A random mixed crystal of Cu2Si0.5Ge0.5Se3 [Cc, #9] was studied in r2SCAN meta-GGA, where its energy of mixing equals 0.4 meV/atom, its alloy interaction parameter equals 0.009 eV per shared site, its mass density equals 5.43 g/cm^3 and its relative volume of mixing ΔV_mix/V_Vegard equals 0.0 %.
Within r²SCAN+rVV10, the (11-20) surface of CuSbS3 [R-3] (ending in S over 2 S and Cu2Sb2) is found to have a specific surface energy of 0.57 J m-2.
C on Si's site next to a vacancy of Si in zinc-blende SiGe [F-43m] (an ordered alloy) was studied in HSE06 hybrid DFT (remark: C_Si–v_Si(+2) can rearrange into a lower defect; C_Si–v_Si can rearrange into a lower defect; at or just beyond a band edge in HSE06), where its E(+/2+) - E_VBM equals -0.07 eV and its E_CBM - E(+/2+) equals 1.16 eV.
Within r2SCAN meta-GGA, the (100) surface of La2MgPd2 [P4/mbm] (ending in half a plane of Mg over Pd) is found to have a specific surface energy of 0.96 J m-2.
Within r2SCAN meta-GGA, a neutral Ca vacancy in Ca5V3O13 [P63/m] (site 4f at 1/3 2/3 0.0, Ca-rich) is found to have a formation energy without structural relaxation of 12.11 eV and a change in total magnetic moment of 0.0 μ_B.
Si_C in rhombohedral B4C [R-3m, #166] (Wyckoff position 3a (0, 0, 0)) was studied in HSE06 hybrid DFT, where its E(0/+) - E_VBM equals 0.68 eV and its E_CBM - E(0/+) equals 1.85 eV.
Li on Be's site in MgBeS2 [I-42d] was studied in r²SCAN with HSE06 band edges (remark: further charges may be stable), where its luminescence band width at 300 K for capture of an electron by the defect with charge 0 equals 0.49 eV.
Within r2SCAN meta-GGA, C15 YbIr2 is found to have a magnetic moment of 0.00 Bohr magnetons per atom.
A (011) slab of zinc manganese hafnium sulfide (ZnMnHfS4) [Imma, #74] (top layer a half layer of S, then Zn and, on the other side, top layer a half layer of S, then S) was studied in r2SCAN meta-GGA, where its averaged surface energy E_surf equals 0.98 J m-2 and its average isotropic surface stress (positive = tensile) equals 0.0 N/m.
In_Cd in stannite Cu2CdSnS4 (in the growth environment that most promotes this defect) was studied in r²SCAN with HSE06 band edges, where its formation energy at the VBM for charge state +1 equals -0.35 eV and its formation energy at the VBM for charge state 0 equals 0.71 eV.
Within DD-RSH-CAM, As_i in chalcopyrite BeSiAs2 [I-42d, #122] (remark: further charges may be stable) is found to have an E(−/+) - E_VBM of 1.00 eV and an E_CBM - E(−/+) of 0.68 eV.
copper palladium fluoride (CuPdF6) [P-1, #2] was studied in r2SCAN meta-GGA, where its average volume per atom equals 11.9 A^3/atom.
Within r2SCAN meta-GGA, a (101) slab of V-Au-Al compound VAuAl [P4/nmm, #129] (top layer Al, then V) is found to have a m_loc of the uppermost V sites of 2.01 μ_B.
Within r²SCAN+rVV10, a neutral K vacancy in KNbS4 [C2/c] (K-rich) is found to have an energy of formation of 3.90 eV.
The (011) surface of ScFe2Si2 [Pbcm] (ending in Sc over Si) was studied in r2SCAN meta-GGA, where its specific surface energy equals 1.89 J m-2.
The (001) surface of ScFeSi [Pnma] (ending in Sc over Si) was studied in r2SCAN meta-GGA, where its m_loc of the uppermost Fe sites equals 2.57 μ_B.